First-principles data

[hybrid DFT (HSE06)] Sr₂Ca₂AsBiO (I4mm): theoretical minimum direct band gap = 1.605 eV, median optical transition energy = 4.466 eV